* CaHfSiGeO<sub>7</sub> (space group P1): HSE06 ΔH<sub>f</sub> -2.97 eV atom⁻¹